First-principles data

compound & symmetry & system & theory & maximum host-atom displacement [Å] \\
\hline
RuB2 & Pmmn & neutral O interstitial, 24-atom cell & r²SCAN & 0.371 \\
rhombohedral ZrGe$_{3}$Si$_{2}$N$_{8}$ & R$\bar{3}$m, No. 166 & neutral nitrogen-site vacancy ($\mathrm{V_{N}}$) (next to 1 Si), simulation box of 28 atoms & GGA-PBEsol & 0.335 \\
gallium antimonide & - & neutral interstitial lithium atom ($\mathrm{Li_{i}}$), simulation box of 32 atoms & GGA-PBE & 0.085 \\
tetragonal magnesium oxide & P4$_{2}$/mnm, No. 136 & neutral interstitial hydrogen atom ($\mathrm{H_{i}}$), simulation box of 32 atoms & DFT-LDA & 1.032 \\
SiGe7 & Pmm2 & neutral Ge interstitial, 32-atom cell & GGA-PBE & 0.154 \\
Cr$_{2}$CGe MAX phase & P6$_{3}$/mmc, No. 194 & neutral interstitial hydrogen atom ($\mathrm{H_{i}}$), simulation box of 32 atoms & GGA-PBEsol & 0.124 \\
trigonal ordered Cd$_{0.5}$Zn$_{0.5}$Te & P3m1, No. 156 & neutral interstitial hydrogen atom ($\mathrm{H_{i}}$), simulation box of 36 atoms & r²SCAN & 0.533 \\
cubic cuprous oxide & Pn$\bar{3}$m, No. 224 & neutral native oxygen interstitial ($\mathrm{O_{i}}$), simulation box of 24 atoms & GGA-PBE & 0.383 \\
rock-salt PbTe & Fm-3m & neutral O interstitial, 32-atom cell & GGA-PBEsol & 0.688 \\
trigonal ZrTi$_{2}$N$_{3}$ & P$\bar{3}$m1, No. 164 & neutral interstitial hydrogen atom ($\mathrm{H_{i}}$), simulation box of 24 atoms & GGA-PBE & 0.103 \\
delafossite CuRhO2 & R-3m & neutral Rh interstitial, 28-atom cell & GGA-PBE & 2.475 \\
trigonal Sc$_{2}$Ge$_{2}$Te$_{5}$ & P$\bar{3}$m1, No. 164 & neutral interstitial oxygen atom ($\mathrm{O_{i}}$), simulation box of 36 atoms & rev-vdW-DF2 & 1.265 \\
Ta & Im-3m & neutral H interstitial, 32-atom cell & r²SCAN & 0.064 \\
tetragonal Al$_{3}$BN$_{4}$ & P$\bar{4}$2m, No. 111 & neutral native aluminum interstitial ($\mathrm{Al_{i}}$), (001)-oriented, in-plane biaxial strain of +2.4%, supercell size 32 atoms & GGA-PBEsol & 1.813 \\
EuIn2As2 & P63/mmc & neutral As interstitial, 30-atom cell & GGA-PBEsol & 2.135 \\
cubic rubidium hexachloroplumbate & Fm$\bar{3}$m, No. 225 & neutral interstitial hydrogen atom ($\mathrm{H_{i}}$), simulation box of 36 atoms & r²SCAN & 0.014 \\
rhombohedral PbCdSSe & R3m, No. 160 & neutral interstitial oxygen atom ($\mathrm{O_{i}}$), simulation box of 28 atoms & GGA-PBEsol & 0.551 \\
trigonal ordered Ge$_{0.0625}$Si$_{0.9375}$ & P3m1, No. 156 & neutral native silicon interstitial ($\mathrm{Si_{i}}$), simulation box of 48 atoms & GGA-PBEsol & 0.165 \\
orthorhombic indium(I) chloride & Cmcm, No. 63 & neutral interstitial hydrogen atom ($\mathrm{H_{i}}$), simulation box of 24 atoms & GGA-PBEsol & 0.387 \\
gold & - & neutral interstitial carbon atom ($\mathrm{C_{i}}$), simulation box of 27 atoms & GGA-PBEsol & 0.098 \\
hexagonal WZrS$_{4}$ & P$\bar{6}$m2, No. 187 & neutral native tungsten interstitial ($\mathrm{W_{i}}$), simulation box of 24 atoms & PBE+D3(BJ) & 2.679 \\
tetragonal Al$_{2}$Ir & P4/mmm, No. 123 & neutral interstitial hydrogen atom ($\mathrm{H_{i}}$), simulation box of 24 atoms & GGA-PBE & 0.172 \\
trigonal Se & P3121 & neutral O interstitial, 27-atom cell & GGA-PBE & 0.462 \\
Ag2CuAl9 & P4/mmm & neutral B interstitial, 24-atom cell & r²SCAN & 0.122 \\
HfZr2TiSi4 & Pm & neutral O interstitial, 32-atom cell & r²SCAN & 0.179 \\
Sn2S3Te & Ima2 & neutral S interstitial, 24-atom cell & GGA-PBE & 0.909 \\
rutile tin dioxide & - & neutral interstitial hydrogen atom ($\mathrm{H_{i}}$), simulation box of 24 atoms & GGA-PBEsol & 0.378 \\
zinc-blende GaN & F-43m & neutral N interstitial, 32-atom cell & DFT-LDA & 0.646 \\
indium arsenide & - & neutral native indium interstitial ($\mathrm{In_{i}}$), simulation box of 32 atoms & GGA-PBEsol & 0.144 \\
millerite (nickel(II) sulfide) & R3m, No. 160 & neutral native nickel interstitial ($\mathrm{Ni_{i}}$), simulation box of 30 atoms & GGA-PBEsol & 0.394 \\
cubic indium & Fm$\bar{3}$m, No. 225 & neutral interstitial hydrogen atom ($\mathrm{H_{i}}$), simulation box of 27 atoms & GGA-PBE & 0.124 \\
orthorhombic ThPt$_{2}$Si$_{2}$ & Immm, No. 71 & neutral interstitial nitrogen atom ($\mathrm{N_{i}}$), (100)-oriented, in-plane biaxial strain of -1.2%, supercell size 25 atoms & GGA-PBEsol & 0.373 \\